DFT results

r2SCAN predicts that H8As2ClF (F-43m) has a formation energy of -0.20 eV per atom. r2SCAN gives Hg3CdS2Se2 (Cmm2) (on the lattice of Hg3PbS2Se2) a mean nearest-neighbour (NN) spacing of 2.575 Å and a mean distance between the cadmium site and the 4 closest atoms of 2.647 Å. r2SCAN gives monoclinic Sr2Mg2ZnAu3Al4 (Cm) an Al-site bond distance averaged over the first neighbor shell of 2.703 Å. HSE06 gives RbSeO2F (P21/m) a formation energy of -1.58 eV per atom.